According to Boltzmann equation in r2SCAN, AlCu2S3 (Cc, monoclinic) (remark: without scattering by electrons; metallic, and in good metals electrons carry most of the heat; the lattice part leaves out scattering by electrons, so may be too high) has a ratio of the best direction's lattice thermal conductivity to the worst's at 300 K by the Boltzmann equation in r2SCAN of 1.19, a lattice thermal conductivity in its worst direction at 300 K by the Boltzmann equation in r2SCAN of 10.04 W/(m K) and a mean lattice thermal conductivity in r2SCAN at 300 K of 10.89 W/(m K).
According to Boltzmann equation in r2SCAN, Ga2OSc4 (I4/mmm, tetragonal) (remark: without scattering by electrons; metallic, and in good metals electrons carry most of the heat; the lattice part leaves out scattering by electrons, so may be too high) has a ratio of the best direction's lattice thermal conductivity to the worst's at 300 K by the Boltzmann equation in r2SCAN of 2.92, a lattice thermal conductivity in its worst direction at 300 K by the Boltzmann equation in r2SCAN of 2.87 W/(m K) and a mean lattice thermal conductivity at 300 K by the Boltzmann equation in r2SCAN of 6.55 W/(m K).